DFT results

cleavage of the Al–N bond by HCl in water for the Al(NH2)2(NH3)-NHAl(NH2)2(NH3) cluster model of AlN, 3 more waters included explicitly, 1 mol dm⁻³ etchant with its components already associated, proceeds directly with no adduct / r2SCAN-D4/SMD//B3LYP-D4 (remark: this method missed its lab check; includes the metal's uptake of water; the metal may hold too few waters; forms with a further bridge, which can be much lower, were left out) / G(reactant complex) − G(separated reactants) at 25 °C -314.1 kJ/mol / transition-state free energy relative to infinitely separated reactants at 25 °C (Al–Cl bond forms as Al–N bond breaks) -210.4 kJ/mol / relative Gibbs energy of the post-reaction complex (25 °C, separated reactants as zero) -271.7 kJ/mol
reaction of Si(OH)3-N(SiH3)2 (cluster model of silicon nitride) with acetic acid in water that cleaves the Si-N bond, plus 3 explicit H2O, etchant conc. 1 M, proceeding associatively / r2SCAN-D4/SMD//B3LYP-D4 (remark: this method missed its lab check) / G(reactant complex) − G(separated reactants) at 25 °C 10.3 kJ/mol / G_rel of the 1st TS (forming Si–O bond, 25 °C, zero at separated reactants) 71.9 kJ/mol / ΔG(INT) vs. separated reactants (adduct, 25 °C) 45.1 kJ/mol / Gibbs energy at 25 °C of the second transition state, where the silicon–nitrogen bond breaks, referenced to infinitely separated reactants 47.3 kJ/mol / relative Gibbs energy of the post-reaction complex (25 °C, separated reactants as zero) 0.9 kJ/mol
acidic Ge–O hydrolysis (cluster: GeH(SiH3)2-OH, model for: SiGe, etchant: aq. H3O⁺), plus 3 explicit H2O, etchant conc. 1 M, proceeding associatively / ωB97M-V/C-PCM//B3LYP-D4 (remark: this method missed its lab check) / G(reactant complex) − G(separated reactants) at 25 °C 18.4 kJ/mol / ΔG(INT) vs. separated reactants (adduct, 25 °C) 16.6 kJ/mol / relative Gibbs energy of TS2 (Ge-O cleavage and H transfer, 25 °C, separated reactants = 0) 19.1 kJ/mol / relative Gibbs energy of the post-reaction complex (25 °C, separated reactants as zero) 20.3 kJ/mol
the aqueous cleavage of the Si-C bond of Si(OH)3-CH2Si(OH)3 (a cluster model of SiC or SiCO) by HF2⁻, 3 further explicit waters, etchant at 1 mol/L, associative path / PBE0-D3(BJ)/SMD//B3LYP-D4 (remark: this method missed its lab check) / G(reactant complex) − G(separated reactants) at 25 °C 0.7 kJ/mol / G_rel of the 1st TS (forming Si–F bond, 25 °C, zero at separated reactants) 54.4 kJ/mol / ΔG(INT) vs. separated reactants (adduct, 25 °C) 32.1 kJ/mol / Gibbs free energy of TS2 (Si–C bond cleavage with H transfer) relative to the separated reactants at 25 °C 133.6 kJ/mol / relative Gibbs energy of the post-reaction complex (25 °C, separated reactants as zero) -91.1 kJ/mol